Ta₃OsC (P4/nmm) was studied in r²SCAN, where its net magnetic moment μ equals 0.00 μB/atom. Within r²SCAN, CaYNi4Si4 (P4/mmm) is found to have a net magnetic moment μ of 0.00 μB/atom.